Simulation summary

Calculations on C₁₂H₁₄Cl₂N₂OS (space group P1̄) with r²SCAN+rVV10 yield an energy separation ΔE to the next valence band of 0.02 eV.
With r2SCAN, we obtain for RbTl2AlF6 (space group R-3m) an energy separation ΔE to the next valence band of 0.02 eV.
With r2SCAN, we obtain for Y₃AgGeS₇ (space group P6₃) an energy separation ΔE to the next valence band of 0.00 eV.
With r2SCAN, we obtain for the rubidium lanthanum fluoride RbLaF₄ (space group Pnma) an energy separation ΔE to the next valence band of 0.00 eV.
With r²SCAN+rVV10, we obtain for C₁₀H₁₁ClN₂OS (space group P1̄) an energy separation ΔE to the next valence band of 0.08 eV.
With r2SCAN, we obtain for Ag₄CdGe₂S₇ (space group Cc) an energy separation ΔE to the next valence band of 0.03 eV.
With r²SCAN+rVV10, we obtain for the lithium thallium bismuth bromide Li₂TlBiBr₆ (space group R3̄) an energy separation ΔE to the next valence band of 0.86 eV.
Calculations on Cs₂Sn₂Te₂Se (space group C2/m) with r²SCAN+rVV10 yield an energy separation ΔE to the next valence band of 1.04 eV.
With r2SCAN, we obtain for AgTi2(AsO4)3 (space group R-3c) an energy separation ΔE to the next valence band of 0.00 eV.
With r2SCAN, we obtain for Mg₂O(SO₄) (space group C2/m) an energy separation ΔE to the next valence band of 0.40 eV.
With r2SCAN, we obtain for Na5AuP2 (space group P63/mmc) an energy separation ΔE to the next valence band of 0.00 eV.
With r²SCAN+rVV10, we obtain for C2H3N3S (space group P21/c) an energy separation ΔE to the next valence band of 0.00 eV.
With r2SCAN, we obtain for the potassium lead mercury fluoride K₂PbHgF₆ (space group P4mm) an energy separation ΔE to the next valence band of 1.06 eV.
Calculations on Ba₂GeO₂S₂ (space group P2₁/m) with r2SCAN yield an energy separation ΔE to the next valence band of 0.23 eV.
Calculations on intermetallic Cs₃RbAu₂Bi₂ (space group Pm) with r²SCAN+rVV10 yield an energy separation ΔE to the next valence band of 0.59 eV.
Calculations on NaMg2V3O10 (space group P-1) with r2SCAN yield an energy separation ΔE to the next valence band of 0.17 eV.
With r²SCAN+U, we obtain for the cobalt indium oxide CoInO₃ (space group Pnma) an energy separation ΔE to the next valence band of 0.00 eV.
Calculations on CaZnOSe (space group Cmc21) with r2SCAN yield an energy separation ΔE to the next valence band of 0.31 eV.
Calculations on Be(NH₃)₄Cl₂ (space group Pna2₁) with r²SCAN+rVV10 yield an energy separation ΔE to the next valence band of 0.00 eV.
With r2SCAN, we obtain for Sr(OH)Cl (space group P6₃mc) an energy separation ΔE to the next valence band of 0.00 eV.
Calculations on the potassium cadmium phosphide K₄CdP₂ (space group R3̄m) with r²SCAN+rVV10 yield an energy separation ΔE to the next valence band of 0.00 eV.
Calculations on the rubidium yttrium sulfide RbYS₂ (space group R3̄m) with r²SCAN+rVV10 yield an energy separation ΔE to the next valence band of 0.00 eV.
With r²SCAN+rVV10, we obtain for Sr2GeSe4 (space group Ama2) an energy separation ΔE to the next valence band of 0.00 eV.
Calculations on FrIO₃ (space group R3m) with r2SCAN yield an energy separation ΔE to the next valence band of 0.45 eV.